Computed values

[PBEsol] La3As2Bi (No. 164): E_f = -1.36 eV atom⁻¹
[PET-OMat-S (machine-learned potential)] Sc3RuAg2 (No. 123): E_f = -0.43 eV atom⁻¹